Simulation summary

crystal; space group; functional; result
MgAl₂Si₆; Pm; DFT (r2SCAN); volume per atom 20.4 Å^3/atom
KTlGa₂Te₃; C2/m; Boltzmann equation in r2SCAN+rVV10; "fractional contribution of intermode tunnelling to κph at T = 300 K from the phonon Boltzmann equation in r2SCAN 23.36 %; ratio of largest to smallest principal lattice thermal conductivity at 300 K from the phonon Boltzmann equation at the r²SCAN level 1.58; r2SCAN BTE phonon thermal conductivity κph in the direction of poorest heat conduction at 300 K 0.46 W/(m·K); mean ratio of phonon line width to phonon frequency at 300 K (DFT-BTE, r2SCAN) 4.77 %; mean phonon thermal conductivity κph at 300 K calculated using r2SCAN with van der Waals corrections 0.60 W/(m·K)"
Sr₂HgSn; Fm3̄m; DFT (r2SCAN); volume per atom 32.7 Å^3/atom
La₄O₃N; Pm3̄m; DFT (r2SCAN); E_f -2.71 eV per atom